Within r2SCAN meta-GGA, N at the Rh Σ3 (112)[1-10] symmetric tilt GB (fcc) (most stable site, one solute atom per 0.71 nm²) is found to have a shortest N-Rh distance from the solute of 1.95 Å, a Bader charge of the N solute of -0.85 e and a Voronoi volume of the N solute of 10.1 Å³.